Calculated properties

- Fe2Ge2SiZr3 (Cmcm): r2SCAN crystal density 6.95 g/cc, energy relative to competing phases 69 meV per atom, cohesion energy 5.50 eV/atom, N(E_F) 0.35 per eV per atom
- VW (011) surface (Imma): r2SCAN E_vac − E_F 3.78 eV
- AlC2Ta3 MAX phase: r²SCAN+rVV10 shear modulus 173 GPa, elastic modulus 420 GPa
- AlNaO2 (I-42d): r2SCAN average volume per atom 12.1 Å³/atom
- Al7Ti (Fm-3m): r2SCAN average volume per atom 15.9 Å³/atom
- AuMg2RhSb2 (I-42d): HSE06 calculated energy band gap 0.00 eV
- LiBa2YH4O2 (I4/mmm), (213) surface: r2SCAN (remark: perhaps lowered by a distortion) surface energy γ 0.48 J/m²
- NiO2 (Pnma): HSE06 calculated direct band gap 2.21 eV
- PdSTe (01-12) surface (P3m1): r²SCAN+rVV10 (remark: perhaps lowered by a distortion) surface energy γ 0.56 J/m²
- IrSbTe (P213): r²SCAN+rVV10 shear modulus 91 GPa, elastic modulus 224 GPa
- InLu4Te3 (P2/c): PBEsol average volume per atom 26.9 Å³/atom
- B3Co2NiTaW2 (P21/c), face: (1 0 0): r2SCAN (100) surface energy (lowest-energy termination) 3.18 J/m²
- BeCdN4Si2 (I-4): HSE06 magnetic moment 0.00 μB per atom
- Cu3Ni2O6Sb (C2/m): r²SCAN+U max. atomic moment 1.69 Bohr magnetons, μ_0M 0.00 T, energetic preference for ferromagnetism over the lowest-lying alternative ordering -3 meV per magnetic atom
- Er3As5O12 (P1), (10-2) surface: r2SCAN surface energy γ 0.75 J/m²
- Ag24OS7Br8 (P-1): r2SCAN ε_∞ (r2SCAN) 6.73
- Be5Sb2Te4 (C2221): r²SCAN+rVV10 magnetic moment 0.00 μB per atom
- K5OTl3 (Immm): r²SCAN+rVV10 K_0 14 GPa
- Cu2Mo4O13 (P-1): r2SCAN shear modulus 17 GPa, elastic modulus 44 GPa
- Au3Mg (116) surface (I4/mmm): r2SCAN surface energy γ 1.00 J/m²
- Na3Se4Ta (100) surface (I-43m): r²SCAN+rVV10 surface energy γ 0.32 J/m²
- Ba23Bi15NO64Ra (R3m): r2SCAN ΔE_f -1.89 eV/atom
- O12Re2Sc5 (C2/m): r2SCAN magnetic moment 0.00 μB per atom
- BCo3 (Pnma): r2SCAN ΔE_f -0.11 eV/atom